r2SCAN+rVV10 gives NiSi(010) (Pnma, b < a and b < c) with 3.5 H atoms per nm² adsorbed on the clean surface (cell area 1.13 nm²) (remark: from a provisional projection; the starting surface has a lower form) an avg. ICOHP of intact Si–Ni/Si–Si back bonds, before modification, surface Si binding 1 added H of -2.53 eV and a modified-surface average ICOHP of uncleaved back bonds to nickel and silicon, for surface silicon bound to 1 of the introduced hydrogen atoms of -2.35 eV.